First-principles data

formula & symmetry & system & experiment & functional & work function [eV] \\
\hline
Cu2PtSiSe4 & I-42m & (001) surface & - & r²SCAN & 5.11 \\
Zr2GaSi3 & Pmma & (001) surface & - & r²SCAN & 4.16 \\
Ba2Rh2Cu4P5 & I4/mmm, #139 & (107) slab & - & r²SCAN & 3.99 \\
Zr3P & P42/n & (510) surface & - & r²SCAN & 3.40 \\
ZrZn3Al4 & P4/mmm & (101) surface & - & r²SCAN & 4.30 \\
ZrAs2 & P4/nmm, #129 & (111) slab & - & r²SCAN & 4.53 \\
hexagonal C40 TiSi2 & - & (0001) slab & TiSi2 (Fddd): work function = 3.95 eV & r²SCAN & 3.79 \\
Li2PtSi3 & P63/mmc, #194 & (10-12) slab & - & r²SCAN & 4.05 \\
Ti3Al7 & C2/m & (510) surface & - & r²SCAN & 4.41 \\
La3GeTe2 & I4/mmm, #139 & (001) slab & - & r2SCAN+rVV10 & 3.15 \\
HfVP & Pnma, #62 & (001) slab & - & r²SCAN & 4.04 \\
Al3Mo8N16 & P2/m & (001) surface & - & r²SCAN & 5.10 \\
BiPdTe & P213, #198 & (210) slab & - & r²SCAN & 4.60 \\
Fe2AlSi & Fm-3m & (110) surface & - & r²SCAN & 4.64 \\
LiBN & Immm, #71 & (101) slab & - & r2SCAN+rVV10 & 2.54 \\
Zr2CI2 & P-3m1, #164 & (0001) slab & - & r2SCAN+rVV10 & 3.80 \\